r2SCAN+rVV10 predicts that Nb₂OTe₂ (P4/mmm, #123) has a ΔEf of -1.1 eV atom⁻¹.
r2SCAN+U gives Mn₂O(SO₄) (I4₁/amd, #141) a mean atomic volume of 12 Å^3/atom.
r2SCAN+rVV10 gives Sn₂VO₃(BO₃) (P1, #1) a mean atomic volume of 13 Å^3/atom.
r2SCAN meta-GGA predicts that Na₄Mg₄Pb₃ (I4/mmm, #139) has a ΔEf of -0.2 eV atom⁻¹.
r2SCAN meta-GGA predicts that Fe2Ge (Pbcm) (no spin) has a ΔEf of 0.5 eV atom⁻¹.
r2SCAN meta-GGA predicts that InMoN₂ (P6₃/mmc, #194) has a mean atomic volume of 12 Å^3/atom.
r2SCAN+DMFT at 600 K with a fixed double counting gives Co₉Al (P4/m, #83) (double counting: fixed, bands: r2scan, kelvin: 600) a proportion of states on the magnetic ions at the poorer edge of the DMFT band gap, defined as 0 if the gap is absent or set by a broad band of 0.00 % and a DMFT average long-lived local moment per Co atom of 0.87 Bohr magnetons.
r2SCAN meta-GGA predicts that Cu₃MoO₆ (P-1, #2) has a ΔEf of -1.3 eV atom⁻¹.